3L-WSe2 with AbA/CaC/AbA stacking order, site order: bottom to top, uppercase = anion
functional: DFT (LDA)
remark: not checked against measurements
mean electrostatic potential at layer 2's atoms minus layer 1's (from the bottom): 75.9 mV
mean electrostatic potential at layer 3's atoms minus layer 2's (from the bottom): -75.9 mV

XeF2 on amorphous InGaZnO4 with 6.9 OH/nm², molecular adsorption, coverage 0.86 nm⁻²
functional: r²SCAN+rVV10
remark: not checked against measurements; one small patch, and a learned potential made the glass; the surface is metastable, as it has a lower form; at best metastable, as a reacted form is lower in r2SCAN+rVV10
adsorption energy (negative if bound): -0.74 eV

dried amorphous SiO2, with strained, exposed Si and 1.4 free OH per nm², Hf atom (in F2Hf; bonded to 2 F, and to 3 O of the surface) of reacted HfF4 (split into F2Hf (on O) and 2 × F (on Si)), coverage 0.69 per nm²
functional: r²SCAN+rVV10
remark: one small patch, and a learned potential made the glass; the surface is metastable, as it has a lower form; other products may be lower
shortest bond length Hf-F: 1.90 Å
longest bond length Hf-F: 1.91 Å
shortest bond length Hf-O (to the surface): 1.94 Å
longest bond length Hf-O (to the surface): 2.44 Å
height above the adsorbate-free surface's top heavy atom: 0.0 Å

the reaction IrH(PF3)4(g) + 9/2 H2O2(g) → Ir(s) + 4 POF3(g) + 5 H2O(g)
functional: r²SCAN+rVV10//rev-vdW-DF2
remark: this method missed its lab check, putting depositions too far uphill
electronic reaction energy: -15.87 eV
reaction free energy with each gas at 1 bar (200 °C): -18.11 eV
reaction free energy with each gas at 1 bar (300 °C): -18.55 eV
reaction free energy with each gas at 1 bar (400 °C): -18.98 eV

La3Se4 (space group I-43d), r2SCAN structure
functional: LAK + Boltzmann transport with a constant mean free path
remark: not checked against measurements; without dispersion, so weakly bound layers or chains may lie too far apart
transverse orbital magnetoresistance Δρ/ρ (averaged over three axes, with field times mean free path at 100 T nm): 0.62 %
transverse orbital magnetoresistance Δρ/ρ (averaged over three axes, with field times mean free path at 1000 T nm): 19 %
longitudinal orbital magnetoresistance Δρ/ρ (averaged over three axes, with field times mean free path at 100 T nm): 0.41 %
longitudinal orbital magnetoresistance Δρ/ρ (averaged over three axes, with field times mean free path at 1000 T nm): 10 %

silicon-doped SnO2 (space group P42/mnm) with 4.17% of the tin substituted (1.1×10²¹ dopant atoms/cm³), neutral dopants in a periodic supercell, undoped r2SCAN lattice parameters, without SOC
functional: LAK on r²SCAN geometries
remark: not checked against measurements
dopant scattering potential for electrons (rms matrix element times cell volume, between states 0.65 Å⁻¹ apart and 1.50 eV from the band edge): 53 eV Å³

bare monoclinic HfO2(001), ordered monolayer of the thiol C12H10S (R-SH → RS* + H*, R = biphenyl-4-yl, H* on a surface anion), 2.53 molecules per nm², 2 per cell
functional: optB88-vdW on rev-vdW-DF2 geometries
remark: this kind of calculation missed its lab check; such changes were mostly too negative; includes a rearrangement of the surface
change in work function on coating (the step in the vacuum level, with no band bending): -0.57 eV

4H-SiC (space group P63mc), interstitial C next to interstitial C, 4H polytype, charge 0, Cs symmetry, atom: one of the defect's two C, with 2 C and 1 Si as neighbours
functional: DFT-r2SCAN
on-site force constant (stiffest axis, with all other atoms held): 79.5 eV/Å²
on-site force constant (middle axis, with all other atoms held): 49.6 eV/Å²
on-site force constant (softest axis, with all other atoms held): 9.56 eV/Å²

*CH2CHCH2 → *CH2CCH2 + *H over Mo(111)
functional: r²SCAN+rVV10//rev-vdW-DF2
remark: not checked against measurements
reaction energy (each species adsorbed separately): -0.12 eV

amorphous Si2N2O with surface coverages of 1.7 nm⁻² for NH2, 3.4 nm⁻² for OH and 3.4 nm⁻² for NH, reaction O-H* + MoCl5 → O-MoCl4* + HCl at a full inhibitor layer of (dimethylamino)trimethylsilane (bound by SiMe3(NMe2) + H* → SiC3H9* + C2H7N; 2.5 per nm²), at a gas pressure of 10 Pa, in a 1.18 nm² simulation cell
functional: transition-state theory on optB88-vdW//r²SCAN+rVV10
remark: not checked against measurements; its edge-sharing tetrahedra may be unusually reactive; one patch of a glass that a learned potential made; the slab has a lower form; with estimated vibrations
log10 of the rate constant of the reaction from the adsorbed state in s⁻¹ (400 °C): -6.2

Ge(001)-2x1:H, reaction H* + H* → H2(g) (recombinative desorption) at the two atoms of one dimer (Ge-H and Ge-H), 2.56 nm² slab cell
functional: HSE06-D3(BJ)//r²SCAN+rVV10 with a ωB97M-V cluster correction
remark: not checked against measurements
reaction energy (to the separated products): 1.51 eV
reaction energy (to the adsorbed products, before desorption): 1.42 eV
desorption energy of the gaseous product: 0.09 eV

Cu(111) (clean surface), reaction toluidine → C7H8N* + H* (by C-H scission; toluidine = p-toluidine), lateral cell area: 0.88 nm²
functional: RPBE//r²SCAN+rVV10
remark: not checked against measurements
reaction energy (from the separated reactants to the adsorbed products): 1.90 eV

gaseous CuI⁻, doublet, anion of: copper monoiodide
functional: ωB97X-D3(BJ)
Cu-I distance: 2.516 Å

SiO on Si-terminated Mo5Si3(110)
functional: detailed balance with unit sticking on optB88-vdW//rev-vdW-DF2
remark: the same calculation in rev-vdW-DF2 missed its lab check on binding energies
log10 of the desorption rate constant in s⁻¹ (200 °C): -6.5
log10 of the desorption rate constant in s⁻¹ (300 °C): -2.5
log10 of the desorption rate constant in s⁻¹ (400 °C): 0.3

Ru(0001), with a quarter layer of O in hcp hollows (2×2), Br atom (bonded to 3 Ru of the surface; one of 2 alike) of reacted SiBr4 (split into Br2Si (on O and Ru) and 2 × Br (on Ru)), coverage 0.99 per nm²
functional: r²SCAN ΔSCF on r²SCAN+rVV10 geometries
remark: its lab check passed, but had no case like this; other products may be lower
core-level Br 3d5/2 binding energy (from the Fermi level, calibrated to one measured line): 68.91 eV

gaseous WSCl4⁺, doublet, cation of: tetrachlorosulfidotungsten
functional: ωB97X-D3(BJ)
lowest Hirshfeld spin population on one Cl atom: -0.01
highest Hirshfeld spin population on one Cl atom: 0.12

unimolecular decomposition of the free SiH2Cl cation to Cl + SiH2⁺
functional: ωB97M-V//ωB97X-D3(BJ)
remark: not checked against measurements
dissociation energy at 0 K: 4.90 eV

freestanding (-111)-oriented monoclinic ZrO2 (P21/c) thin film with a thickness of 5 cation layers, 44 Å² surface cell with 4 O chemisorbed on each side of the slab in a peroxide configuration
functional: r²SCAN+rVV10
remark: not checked against measurements
mean bond length of O bound to 3 cations (at the surface): 2.08 Å
mean Bader charge of O bound to 3 cations (at the surface): -1.29 e
mean bond length of O bound to 4 cations (at the surface): 2.22 Å
mean Bader charge of O bound to 4 cations (at the surface): -1.35 e
mean bond length of peroxide O bound to 1 cation (at the surface): 2.01 Å
mean Bader charge of peroxide O bound to 1 cation (at the surface): -0.50 e

splitting of adsorbed cyclo[CH(SiCl)CHCHCHCH] into surface-bound Cp and SiCl fragments on the IrSi(011) slab terminated by silicon (cell edges b < a < c)
functional: optB88-vdW//rev-vdW-DF2
remark: the same calculation in rev-vdW-DF2 missed its lab check
activation barrier from the adsorbed reactant: 0.70 eV

a free-standing (110) film of 2 cation layers cut from non-polar orthorhombic (Pbcn) Hf0.5Zr0.5O2, indexed on a 5.0 × 5.7 × 5.2 Å cell, Hf and Zr in alternate planes, bare
functional: r²SCAN+rVV10
remark: not checked against measurements; the film left that phase as it relaxed, and what it became depends on the search
effective coordination number in cation layer 1 (counted from the surface, mean of both faces): 5.4

pseudomorphic Ru/Mo(110)
functional: r²SCAN+rVV10
lower principal misfit strain (positive if stretched) (against its own hcp (0001)): -4.8 %
higher principal misfit strain (positive if stretched) (against its own hcp (0001)): 16.6 %
biaxial misfit strain (positive if stretched) (against bcc (110) at the same volume per atom): 5.1 %

diamond cubic Si (space group Fd-3m, #227), point defect Ru_i, charge 0, spin 1, about Td symmetry, nucleus: Ru with 10 Si at 2.43 to 2.74 Å, part of the defect and with the most spin
functional: PBEsol on HSE06 geometries
remark: not checked against measurements
quadrupole coupling eQVzz/h of ¹⁰¹Ru: 0.00 MHz

chromium–selenium neutral-atom pair in isolation, lowest electronic state found, relative to the separated-atom limit
functional: scalar-relativistic PBE0
remark: not checked against measurements
interaction energy (0.6 Å apart): 745.5 eV
interaction energy (0.7 Å apart): 453.1 eV
interaction energy (0.8 Å apart): 281.7 eV
interaction energy (0.9 Å apart): 175.5 eV
interaction energy (1 Å apart): 110.1 eV
interaction energy (1.1 Å apart): 69.44 eV

Hacac adsorbed on Co/Si-terminated CoSi(100), Hacac: acetylacetone (enol)
functional: rev-vdW-DF2
zero-point energy change on adsorption: 0.01 eV
net Bader charge on the adsorbate: -0.73 e
work function change on adsorption (one adsorbate per 1.17 nm²): -0.62 eV
highest harmonic wavenumber of the adsorbate: 3077 cm-1

V_O + F near the Al2O3/Si(001) interface, 0.2 Å into the amorphous Al2O3 from interface 1, the upper (001) face of Si against Al2O3
functional: DFT-r2SCAN
remark: one site in one model; one charge is only metastable; the same calculation in HSE06 missed its lab check
transition level above valence band of Si (+1/0): 0.80 eV

aluminum–tungsten neutral-atom pair in isolation, lowest electronic state found, relative to the separated-atom limit
functional: scalar-relativistic Hartree-Fock
remark: not checked against measurements; lacks spin-orbit coupling, which matters here
interaction energy (1.5 Å apart): 16.91 eV
interaction energy (1.6 Å apart): 11.69 eV
interaction energy (1.8 Å apart): 5.476 eV
interaction energy (2 Å apart): 2.330 eV
interaction energy (2.2 Å apart): 0.774 eV
interaction energy (2.4 Å apart): -0.015 eV

TS3 (aqueous Sn–O cleavage by HF2⁻, Sn(OH)3-OSn(OH)3 cluster model of SnO2), 3 further explicit waters, etchant at 1 mol/L, a path on which the metal first binds the new group; at this point: Sn-O breaks
functional: ωB97M-V/SMD//B3LYP-D4
Sn-O Wiberg bond order (bond to the leaving group): 0.06
intrinsic atomic orbital charge on the central Sn: 2.02 e
intrinsic atomic orbital charge on the leaving O: -0.91 e

electron-impact cleavage of gaseous [LiI]2 into the monomer cation LiI⁺, a neutral LiI monomer and 2 outgoing electrons
functional: B2GP-PLYP-D3(BJ)//ωB97X-D3(BJ)
remark: not checked against measurements
thermochemical threshold energy at 0 K: 10.19 eV

molybdenum–tellurium neutral-atom pair in isolation, lowest electronic state obtained, classical binary collision, repulsive part of the potential only, energy in the centre-of-mass frame
functional: scalar-relativistic CCSD(T)
remark: not checked against measurements
momentum-transfer cross section (at 100 eV): 5.57 Å²
momentum-transfer cross section (at 300 eV): 3.50 Å²
momentum-transfer cross section (at 1000 eV): 1.91 Å²
momentum-transfer cross section (at 3000 eV): 1.04 Å²

AlN, layered hexagonal, buckling suppressed by constraint, cation-site dopants Mg (4.17%) and Ti (4.17%), stress-free, Al44Mg2Ti2N48 SQS supercell, one configuration
functional: r²SCAN+rVV10
remark: not checked against measurements
energy relative to the wurtzite phase: 175.9 meV per formula unit

the aqueous cleavage of the Si-N bond of Si(OH)3-N(SiH3)2 (a cluster model of silicon nitride) by NH2OH (by its O), 3 further explicit waters, etchant at 1 mol/L, associative path
functional: r²SCAN-D4/SMD//B3LYP-D4
remark: this method missed its lab check; in ωB97M-V/SMD it lies below a neighboring minimum, so is no barrier from that side
Gibbs energy of the third transition state relative to the separated reactants (Si-N breaks, 25 °C): 53.7 kJ/mol

interstitial O2 in a-InGaZnO with In:Ga:Zn = 10:1:1, E_F = E_C, O2 gas reference
functional: HISS
remark: a learned potential made the glass; not checked against measurements, and a related check on crystals missed; without dispersion
standard deviation over sites beside voids of the formation energy (charge 0): 0.45 eV
standard deviation over sites beside voids of the formation energy (charge -1): 0.22 eV
standard deviation over sites beside voids of the formation energy (charge -2): 0.31 eV